| Compound | Space group | Theory | Resistivity × MFP, worst axis [×10⁻¹⁶ Ω m²] |
|---|---|---|---|
| Sr2NiZn4Ga3 | P-4m2, no. 115 | r2SCAN meta-GGA | 30.1 |
| ZrNiAl5 | P4/mmm | r2SCAN meta-GGA | 30.0 |